Calculated properties

| Formula | Symmetry | Case | Theory | Remark | Surface energy [J/m²] |
|---|---|---|---|---|---|
| Li2TeF6 (10-10) | P-31m | 13.1-Å-thick slab | HSEsol | doubtful: it includes the strain energy of another functional's geometry | 0.27 |
| CoNiCu (1 0 0) | P4/nmm | 3.7-Å-thick slab | DFT (LDA) | doubtful: it includes the strain energy of another functional's geometry | 3.17 |
| Ba2Ga3Si (11-20) | P-6m2 | 6.5-Å-thick slab | hybrid DFT (HSE06) | doubtful: it includes the strain energy of another functional's geometry | 0.78 |
| Ta8Ir (1 1 0) | I4/mmm | 20.5-Å-thick slab | HSE12s | doubtful: it includes the strain energy of another functional's geometry | 2.96 |
| Mg5Zn (1 1 0) | P4/mmm | 4.5-Å-thick slab | hybrid DFT (HSE06) | doubtful: it includes the strain energy of another functional's geometry | 0.74 |
| Cd4AsSe2I (1 0 0) | I-42m | 15.6-Å-thick slab | DFT (r2SCAN) | - | 0.40 |
| K2PtSb2 (0 1 0) | Cmcm | 14.5-Å-thick slab | DFT (r2SCAN) | - | 0.20 |
| Ru2O5 (0 0 1) | C2/m | 9.7-Å-thick slab | MACE-MPA-0 (machine-learned potential) | - | 0.20 |